{"compound": "V6Mo3Al2Zn", "space_group": "Immm", "method": "HSE06 hybrid DFT", "density of states within about 0.4 eV of the Fermi level [states/eV per atom]": 0.682}
{"compound": "EuGe2-type BaSi2", "method": "vdW-DF-C09", "density of states within about 0.4 eV of the Fermi level [states/eV per atom]": 0.325}
{"compound": "monoclinic CuAgBr2Cl2", "space_group": "C2", "method": "rVV10", "remark": "not the ground state", "density of states within about 0.4 eV of the Fermi level [states/eV per atom]": 0.566, "spin polarisation near the Fermi level [%]": 5.48, "highest zone-centre vibration of the computed cell [cm⁻¹]": 276.9, "largest spin moment on one atom [μB]": 0.460, "energy of mixing from AgBrCl and CuBrCl in the P2/m structure [meV/atom]": -3.112}
{"compound": "TaNbN2", "space_group": "P-6", "system": "on the lattice of TaWN2", "method": "r2SCAN+SOC", "density of states within about 0.4 eV of the Fermi level [states/eV per atom]": 0.143}